Calculated properties

Compound	Space group	Case	Method	Remark	Result
Y5InN6	P2/m	+2.4% biaxial strain parallel to (010), zero out-of-plane strain	r²SCAN	-	elastic strain energy 20.10 meV/atom; mean in-plane normal stress in the tension-positive convention 8.860 GPa
ScAlN2	P4/mmm	under biaxial strain of +2.4% in the (001) plane	PET-MAD-S 1.6 (machine-learned potential)	-	elastic strain energy 14.88 meV/atom; mean in-plane normal stress in the tension-positive convention 9.386 GPa
K2MgH3F	Immm	+2% biaxial strain parallel to (001), zero out-of-plane strain	r²SCAN	-	elastic strain energy 2.996 meV/atom; mean in-plane normal stress in the tension-positive convention 1.469 GPa
wurtzite BeO	-	under +6.75% shear between [1-100] and [11-20]	r²SCAN	-	elastic strain energy 16.39 meV/atom; shear stress component 11.35 GPa
Tl2H2I3Br	Fmm2	+1% biaxial strain in the (001) plane	DFT-LDA	-	elastic strain energy 0.546 meV/atom; mean in-plane normal stress in the tension-positive convention 0.362 GPa
ThCdNAs	R-3m	+1.5% uniaxial strain along [11-20]	GGA-PBEsol	-	elastic strain energy 1.765 meV/atom; uniaxial stress σ (positive in tension) 1.865 GPa
InGa3As4	Pmm2	under biaxial strain of +1% in the (010) plane	AM05	-	elastic strain energy 1.905 meV/atom; mean in-plane normal stress in the tension-positive convention 1.178 GPa
Al2BAs3	Imm2	+1% biaxial strain in the (100) plane, other dimensions held	GGA-PBEsol	-	elastic strain energy 2.675 meV/atom; mean in-plane normal stress in the tension-positive convention 2.195 GPa
KRb3Sr4Bi4	I4mm	+3.6% biaxial strain parallel to (001), zero out-of-plane strain	GGA-PBEsol	-	elastic strain energy 10.70 meV/atom; mean in-plane normal stress in the tension-positive convention 0.960 GPa
MoSeTe	R3m	under biaxial strain of +3% in the (0001) plane	vdW-DF-cx	-	elastic strain energy 21.18 meV/atom; mean in-plane normal stress in the tension-positive convention 4.948 GPa
Ti4ZrN4	I4/m	-3% biaxial strain in the (001) plane	r²SCAN	-	elastic strain energy 32.42 meV/atom; mean in-plane normal stress in the tension-positive convention -15.69 GPa
SbSeCl	C2/m	under biaxial strain of +3% in the (100) plane	DFT-LDA	-	elastic strain energy 7.171 meV/atom; mean in-plane normal stress in the tension-positive convention 1.435 GPa
Cu3AgCl4	I-42m	under biaxial strain of +0.8% in the (001) plane	GFN1-xTB (tight binding)	-	elastic strain energy 0.286 meV/atom; mean in-plane normal stress in the tension-positive convention 0.253 GPa
SnGeO4	I-4m2	under biaxial strain of -0.8% in the (001) plane	SG4	-	elastic strain energy 1.318 meV/atom; mean in-plane normal stress in the tension-positive convention -1.937 GPa
BiSeO	I4/mmm	ε_[001] = +1%, uniaxial	GGA-PBEsol	-	elastic strain energy 0.533 meV/atom; uniaxial stress σ (positive in tension) 0.959 GPa
zinc-blende InP	F-43m	+2.4% shear strain between [110] and [001]	DFT-LDA	-	elastic strain energy 2.024 meV/atom; shear stress component 1.083 GPa
cubic SrCl2	-	ε_[110] = -1.6%, uniaxial	rev-vdW-DF2	-	elastic strain energy 0.745 meV/atom; uniaxial stress σ (positive in tension) -0.509 GPa
Cs2CaCd2Se4	C2/m	under biaxial strain of -1% in the (010) plane	r²SCAN	-	elastic strain energy 0.965 meV/atom; mean in-plane normal stress in the tension-positive convention -0.484 GPa
MgCN2	P63/mmc	+4.5% shear strain between [1-100] and [0001]	GGA-PBEsol	-	elastic strain energy 0.238 meV/atom; shear stress component 0.213 GPa
beta-cristobalite SiO2	I-42d	+2% uniaxial strain along [110], other dimensions held	r2SCAN+rVV10	-	elastic strain energy 0.399 meV/atom; uniaxial stress σ (positive in tension) 1.093 GPa
CsRbGeCl4	I4mm	+2% uniaxial strain along [110], other dimensions held	GGA-PBEsol	-	elastic strain energy 1.294 meV/atom; uniaxial stress σ (positive in tension) 0.635 GPa
In4N2PSb	P3m1	-3% biaxial strain parallel to (0001), zero out-of-plane strain	GAM	doubtful	elastic strain energy 18.16 meV/atom
Al3PAsSb	C222	ε_[010] = -2%, uniaxial	PET-OMat-S (machine-learned potential)	-	elastic strain energy 1.996 meV/atom; uniaxial stress σ (positive in tension) -1.236 GPa
CaFe2O4-type SrIn2O4	-	under biaxial strain of -0.8% in the (001) plane	r²SCAN	-	elastic strain energy 1.376 meV/atom; mean in-plane normal stress in the tension-positive convention -2.115 GPa